| Crystal | Symmetry | System | Theory | Remark | Result | measured |
|---|---|---|---|---|---|---|
| Al1 In1 N2(110) slab | I-42d, tetragonal | t_film = 5.0 Å | DFT (PBE) | - | calculated smallest direct gap 0.713 eV | Al0.5In0.5N (alloy, wurtzite, P63mc): optical gap 2.56 eV (film, sputtered on sapphire, degenerate n-type 10^20-10^21 cm-3, Burstein-Moss shifted) |
| In2 P1 Sb1(11-20) slab | R3m, rhombohedral | t_film = 8.8 Å | DFT (PBE) | doubtful: the smearing may have much effect on the result | electron affinity 3.87 eV | - |
| germanium diselenide (GeSe₂) | P-3m1, trigonal | 2D sheet, 1 layer thick | PBE+D3(BJ) | - | cleavage energy 0.39 J/m2 | - |
| Cu1 K1 S2(100) slab | Cmcm, orthorhombic | t_film = 5.4 Å | DFT (PBEsol) | - | mean distance to the nearest neighbour 2.388 Å; distance between the film's outermost nuclei 2.552 Å; shortest distance between two atoms 2.178 Å | - |
| ScNbO4 | Pmn21 | (100) surface, 8.5 Å film | DFT (PBEsol) | - | surface energy 1.17 J/m2 | - |
| Pt1 Te1 | R-3m, rhombohedral | 2D sheet, thickness of 3 layers | rev-vdW-DF2 | - | work function 4.78 eV | - |
| B1 Ga1 N1 P1(11-20) slab | R3m, rhombohedral | t_film = 4.8 Å | HSE06@PBE | - | ionization energy 5.82 eV | - |
| HfZrTi2S8 | P2 | - | DFT (PBE) | - | density 4.098 g/cm³; mean distance to the nearest neighbour 2.393 Å; lattice constant a 5.635 Å; lattice constant b 7.190 Å; lattice constant c 6.219 Å; β of the conventional cell 90.02 ° | - |
| MnP-type nickel monosilicide(100) slab | Pnma, orthorhombic | t_film = 10.2 Å | PBE+D2 | - | work function 4.82 eV | NiSi (Pnma): work function 4.84 eV |
| ilmenite potassium metaantimonate(11-20) slab | - | t_film = 8.2 Å | DFT (PBE) | - | electron affinity 4.06 eV | - |
| β-tin-type indium antimonide(100) slab | - | t_film = 14.5 Å | DFT (PBEsol) | - | density of states within about 0.2 eV of the Fermi level 0.473 states/eV per atom | - |
| Hf3Nb2Ga3 | P63/mcm | neutral Hf-on-Nb antisite, 32-atom cell, from the pure elements | DFT-LDA | - | defect formation energy 0.15 eV | - |
| bismuth telluride (Bi₂Te₃) | - | 2D sheet | DFT (r2SCAN) | - | ionization energy 5.67 eV | - |
| MnCoS2 | P-3m1 | - | DFT (PBEsol) | without LO-TO splitting | top optical phonon 324 cm-1 | - |
| S8 Si1 Sn3 | - | 2D sheet | r2SCAN+D3(BJ) | - | electron affinity 5.30 eV | - |
| Ge2 S3 Sb2 Se2 | Cm, monoclinic | - | hybrid DFT (HSE06) | doubtful: it includes the strain energy of another functional's geometry | energy of mixing from Ge2Sb2Se5 and Ge2Sb2S5 in the Cm structure 7.209 meV/atom | - |
| Ag1 F2 Li1(11-20) slab | P6₃/mmc, hexagonal | t_film = 5.9 Å | PBE+D4 | - | electron affinity 4.38 eV | - |
| Al1 In1 Mg1 O4 | R3m, rhombohedral | point defect In_Mg (q = 0), 28-atom simulation cell | DFT (PBE) | - | calculated widest gap near the Fermi level 2.316 eV; calculated gap between filled and empty levels 0.000 eV | - |
| ScGaN2 | P3m1 | neutral Sc vacancy, 36-atom cell | DFT (PBEsol) | doubtful: the moment doesn't fit the electron count, so bands are partly filled on this k-mesh | net spin moment of the cell 2.052 μB; largest spin moment on one atom 0.359 μB | - |
| HZO (HfZrO₄) | Pc, monoclinic | (010)-oriented surface, t_film = 10.1 Å | DFT (PBEsol) | - | electron affinity 3.67 eV | - |
| zincblende boron nitride(110) slab | - | t_film = 3.8 Å | RPBE | - | electron affinity 5.57 eV | BN (cubic, F-43m): electron affinity -0.3 eV |
| Ba1 Pt2 S3 | P4₁2₁2, tetragonal | point defect Y_Ba, 1 out of 4 | DFT (PBE) | - | lattice constant a 6.930 Å; lattice constant c 12.22 Å; mean distance from the doped site to its 8 nearest neighbours 3.370 Å; change in volume per atom -0.108 % | - |
| magnesium germanium nitride (MgGeN₂) | R-3m, rhombohedral | (11-20)-oriented surface, t_film = 7.4 Å | DFT (PBE) | doubtful: it includes the strain energy of another functional's geometry | surface energy 1.98 J/m2 | - |
| ZnCl2 | Pna21 | (100) surface, 9.6 Å film | DFT (PBE) | - | electron affinity 3.86 eV | - |
| Cu1 O2 Sn1 | P4mm, tetragonal | 2D sheet, 1 layer thick | RPBE+D3 | - | calculated band gap 0.00 eV | - |
| Cd1 Mg1 S2 | - | film with its surfaces parallel to the (11-20) planes, ~8 Å slab cut parallel to the {110} planes of the cubic parent structure | DFT (r2SCAN) | - | electron affinity 3.63 eV | - |
| N3 Ti2 Zr1 | P-3m1, trigonal | point defect Hf_Zr, 1 out of 4 | DFT (PBEsol) | - | density of states within about 0.4 eV of the Fermi level 0.371 states/eV per atom | - |
| Br2 Ga1 Ni1 S2 | Pmm2, orthorhombic | - | hybrid DFT (HSE06) | - | calculated band gap 0.00 eV | - |
| Zr5CN4 | C2/m | (100) surface, 9.3 Å film | DFT (PBEsol) | - | density of states within about 0.2 eV of the Fermi level 0.344 states/eV per atom | - |
| I1 In2 Sb1 | P6₃mc, hexagonal | 2D sheet, thickness of 2 layers | HSE06@PBE | doubtful | ionization energy 4.73 eV | - |
| HfMoCN | P3m1 | (11-20) surface, 4.5 Å film | DFT (PBE) | - | density of states within about 0.2 eV of the Fermi level 0.758 states/eV per atom | - |
| rocksalt niobium carbide | - | - | DFT (PBEsol) | - | density of states within about 0.2 eV of the Fermi level 0.367 states/eV per atom; mean Fermi velocity 8.102 10⁵ m/s | - |